compound & space group & system & theory & remark & result \\
\hline
CdHg2S3 & C2 & neutral Cu interstitial, 24-atom cell, from the pure elements & HSE06+D3(BJ) & doubtful: it includes the strain energy of another functional's geometry & formation energy 1.47 eV \\
Al$_4$P$_2$AsSb (11$\bar{2}$0) & P3m1 & 6.0 Å slab & BEEF-vdW & - & ionization energy 5.43 eV \\
K$_3$YCl$_6$ & R$\bar{3}$ & substitutional O impurity at the Cl site (O$_\text{Cl}$), 1 out of 24 & r2SCAN+D3(BJ)-ATM & - & net spin moment of the cell 1 μB; largest spin moment on one atom 0.871 μB \\
NbPt$_2$ (110) & I4/mmm & 9.6 Å slab & r2SCAN+rVV10+SOC & - & density of states within about 0.2 eV of the Fermi level 0.571 states/eV per atom \\